Simulation summary

r2SCAN meta-GGA predicts that calcium zirconium niobium nitride (Ca3ZrNb2N6) (C2/m, monoclinic) has a field gradient Vzz (Zr) of 1.20 ×10²¹ V/m², a field gradient's asymmetry (Zr) of 0.05, a quadrupole coupling size (Zr) of 5.10 MHz, a highest NQR line (Zr) of 1.53 MHz, a field gradient Vzz (Nb) of -1.32 ×10²¹ V/m² and a field gradient's asymmetry (Nb) of 0.03.
r2SCAN meta-GGA predicts that yttrium gallium silicide (Y2Ga3Si2) (C2/m, monoclinic) has a field gradient Vzz (Y) of 2.17 ×10²¹ V/m², a field gradient's asymmetry (Y) of 0.60, a field gradient Vzz (Si) of 1.74 ×10²¹ V/m² and a field gradient's asymmetry (Si) of 0.91.